DFT results

Within HSE06+D3, CdZn$_4$O$_5$ in I$\bar{4}$ is found to have a theoretical least direct gap of 2.01 eV, a theoretical band gap with spin-orbit coupling of 2.00 eV, a density of 6.08 g/cm³ and an energy above competing phases of 36 meV/atom.
HgAs2 in P-3m1 (no spin) was studied in r2SCAN+rVV10, where its theoretical least direct gap equals 1.09 eV.
Within r2SCAN, the (10-13) surface of GdZnGa in P63/mmc is found to have a surface energy of 1.24 J/m².
Er$_2$SnI$_2$ in R$\bar{3}$m was studied in HSE06 (remark: 4f levels left out), where its theoretical band gap equals 0.27 eV.
The (211) surface of In2SbP in I-42d was studied in r2SCAN+rVV10, where its surface energy equals 0.74 J/m².
Ta3GaC in Cmcm was studied in PBEsol, where its magnetic moment equals 0.00 μB per atom.
Ti$_5$S$_2$ in C2/c was studied in r2SCAN, where its elongation of the equilibrium shape equals 1.08, its flatness of the equilibrium shape equals 1.03, its share of the equilibrium shape on its main form of face equals 21.4 %, its mean surface energy of the equilibrium shape equals 1.65 J/m², its formation energy of a 5 nm particle equals -0.770 eV per atom and its sphericity of the equilibrium shape equals 0.96.
Within r2SCAN, Sc$_3$SbSe$_2$ in P$\bar{3}$m1 is found to have a density of 5.22 g/cm³, a cohesive energy of 4.85 eV/atom and a states at Fermi level of 0.515 per eV per atom.
Be2GeSiN4 in Pc was studied in r2SCAN+rVV10, where its magnetic moment equals 0.00 μB per atom.
Within PBEsol, the (101) surface of Nb$_{12}$InSn$_3$ in Pmmm is found to have a work function of 4.15 eV.
A neutral missing selenium atom in Mg$_2$Ga$_2$Se$_5$ in P$\bar{3}$m1 (Se-rich) was studied in r2SCAN, where its formation energy equals 1.74 eV.
LaSnBi in Cmcm was studied in r2SCAN+rVV10, where its formation energy equals -0.86 eV per atom.